Computed values

formula, symmetry, method, V/N [Å^3/atom]
CaYS2, #123, DFT (r2SCAN), 21.8
YIr2GaSi, #129, DFT (r2SCAN), 17.1
Sr2CaTaO6, #12, DFT (r2SCAN), 14.5
YAu4Ag2, #139, DFT-PBEsol, 18.7